{"compound": "clean (110) surface of tungsten", "system": "C atom (bonded to 2 C and F, and to W of the surface; one of 2 alike) of intact adsorbed hexafluorobutadiene, θ = 0.88 nm⁻²", "method": "r2SCAN+rVV10", "remark": "at best metastable, as a reacted form is lower", "smallest bond length d(C–C) [Å]": 1.42, "maximum C–C bond length [Å]": 1.51, "length of the C–F bond [Å]": 1.44, "adsorbate–surface C–W bond length [Å]": 2.21, "Δz above the uppermost heavy atom of the adsorbate-free surface [Å]": 2.0}